DFT results

At the SevenNet-l3i5 (machine-learned potential) level, Zr2Hf3Si4N (space group #160) (remark: doubtful: it relaxed to a cell whose proportions differ from the given one's by over 8%) shows an incompressibility of 155 GPa.